crystal	symmetry	functional	average volume per atom [Å³ per atom]
AuCuSn2	P3m1	r2SCAN	21